Computed values

We ran LC-ωPBE-D3(BJ)/SMD//B3LYP-D4 on the aqueous oxidation of the Si-H bond of Si(SiH3)2(OH)-H (a cluster model of silicon) by HO2⁻ (3 further explicit waters, etchant at 1 mol/L, multistep oxidation) (remark: this method missed its lab check) and found that its Gibbs free energy of the reactant complex relative to the separated reactants at 25 °C is -13.1 kJ/mol, its Gibbs free energy of the first transition state (Si-O bond formation) relative to the separated reactants at 25 °C is 21.1 kJ/mol, its Gibbs energy of the addition intermediate at 25 °C measured from the isolated reactants is 5.7 kJ/mol, its TS2 free energy relative to the sum of the isolated reactants (H-O forms as Si-H and O-O break with H transfer, T = 25 °C) is 71.8 kJ/mol and its free energy of the product complex with respect to the isolated reactants at 25 °C is -446.6 kJ/mol.

When the surface step MoBr$_{4}$* + SiCl$_{3}$* → MoBr$_{3}$* + SiBrCl$_{3}$* on the silicon-terminated (112) face of tetragonal MoSi$_{2}$ is calculated with r²SCAN+rVV10//rev-vdW-DF2 (remark: this method puts whole depositions too far uphill), the reaction energy relative to isolated adsorbed species, without coadsorbate interactions is -0.44 eV.

We ran HSE on Nb on Mo's site beside an adatom of H in free-standing monolayer 2H-MoS2 (remark: the same atoms are lower as another defect; such sites, shapes and spins missed their lab check) and found that its net spin magnetic moment (q = -1) is 1 Bohr magnetons, its nearest-neighbor distance of the Nb atom (to S) in the -1 charge state is 2.43 Å, its Bader charge on Nb (q = -1) is 1.68 e, its nearest-neighbor distance of the H atom (to S) in the -1 charge state is 1.38 Å, its elevation of the hydrogen atom above the sheet's outer plane of atoms with charge -1 is 1.14 Å and its Bader charge on H (q = -1) is 0.02 e.

When a free-standing ($\bar{1}$11) slab of monoclinic (P21/c) Hf$_{0.5}$Zr$_{0.5}$O$_{2}$ with 6 cation layers (Hf and Zr in alternate planes, bare, doped with 1 Ge for Hf per 44 Å² cell, dopants in the second cation layer) is calculated with PBEsol on r²SCAN+rVV10 geometries (remark: not checked against measurements), the Ge solution energy with rutile GeO$_{2}$ as reactant and monoclinic HfO$_{2}$ as product is 0.994 eV per Ge and the doping-induced change in the vacuum level difference (dopant-side surface minus opposite surface) is -0.08 eV.